(101) surface of α-cristobalite SiO2 with 4.9 Q³ silanols/nm², band of the wag of NH2 bonded to Hf and N (mixed with the bend of OH bonded to Hf and Si; one mode per cell) at the reacting site after the step O-HfCl3* + N2H4 → O-HfCl2(NHNH2)* + HCl (earlier: HfCl4 binds at O-H and loses Cl as HCl), A_cell = 1.6 nm²
functional: PBEsol
remark: not checked against measurements; another conformer than in r2SCAN+rVV10; the product may have lower forms; rough, from few k-points
in-plane infrared intensity Ix + Iy per cell: 140 km/mol